Simulation summary

formula, symmetry, system, method, remark, result
PbCdS2, "P3m1, No. 156", in the PbCdSe2 lattice, DFT (LDA), -, calculated E_g (direct) 1.209 eV
NaFeS2, "C2/m, No. 12", -, DFT-r2SCAN, not the ground state; doubtful, calculated bandgap energy 0.00 eV
Ca3Zn, "Pm-3m, No. 221", -, DFT-HSE06, -, enthalpy of formation 0.03 eV per atom
ordered Cs0.5Na0.5MgBi, "P4mm, No. 99", -, DFT-PBEsol, -, frequency of the lowest Γ-point optical mode (negative values denote imaginary frequencies) 46.37 cm⁻¹; mean κ_lat (T = 300 K) 1.607 W/mK; phonon thermal conductivity perpendicular to the c-axis at 300 K 2.188 W/mK; c-axis lattice thermal conductivity at 300 K 0.443 W/mK; isotropic average of the lattice thermal conductivity tensor at 300 K in the absence of isotopic disorder 1.617 W/mK
antiperovskite Sr3SnO, Pm-3m, -, DFT-r2SCAN, -, average volume per atom 27.3 Å^3/atom
ordered Mg0.5Hg0.5S, "P-4m2, No. 115", under uniaxial strain of -1% in the [100] direction, DFT-HSE06, -, calculated E_g (direct) 1.956 eV
ordered MgAsS2Br0.5Cl0.5, "Cm, No. 8", -, DFT-HSE06, -, average volume per atom 22.7 Å^3/atom
Y3Au2, "Cmmm, No. 65", in the Y3Cu2 lattice, DFT (LDA), -, calculated bandgap energy 0.00 eV